HgLaTe2 (R-3m); LDA (remark: without LO-TO splitting); highest zone-center phonon: 138 cm⁻¹
ordered Cd0.75Zn0.25Se0.5Te0.5 (P3m1), -4.5% uniaxial strain along [0001], other dimensions held; Stillinger-Weber (force field) (remark: without LO-TO splitting); highest zone-center phonon: 310 cm⁻¹